rhombohedral In₅NP₄ in R3m, (11-20)-oriented surface, 6.1 Å film by GGA-PBEsol -> specific surface energy 0.7 J/m2
Ag3NbS4 in P-43m, Zn substituting for Ag, 1 in 12 by r2SCAN+D3(BJ)-ATM -> net magnetic moment of the simulation cell (spin only) 1 μ_B, largest atomic spin magnetic moment 0.288 μ_B
In2Ga2S3Se in R3m, neutral Se vacancy, 32-atom cell by r2SCAN+D4 -> calculated largest energy gap near the Fermi level 0.694 eV, calculated gap between the highest occupied and lowest unoccupied levels 0.694 eV
MnFeSi2 in P21, neutral H interstitial, 32-atom cell by r2SCAN+rVV10 -> near-Fermi-level density of states (DOS, window half-width ≈ 0.4 eV) 0.507 states/eV per atom, spin polarization P close to the Fermi level -54.94 %, net magnetic moment of the simulation cell (spin only) 24.01 μ_B, largest atomic spin magnetic moment 2.075 μ_B
trigonal AlCuNiZr in P-3m1, mercury replacing aluminum (next to 6 Ni), 1 in 8 by PET-OMAD-S (machine-learned potential) -> substitution energy 1.3 eV
HfPt4In in P21/m by GGA-PBEsol -> near-Fermi-level density of states (DOS, window half-width ≈ 0.4 eV) 0.381 states/eV per atom
tetragonal In₂Se₅ in I4/m by PET-MAD-S 1.6 (machine-learned potential) -> bulk modulus B 21 GPa
tetragonal CoPdPtV in I-4m2, iridium replacing cobalt, 1 in 8 by PBEsol+DMFT -> maximum long-time d-shell magnetic moment in the paramagnetic phase 0.799 μ_B, maximum equal-time d-shell moment 1.978 μ_B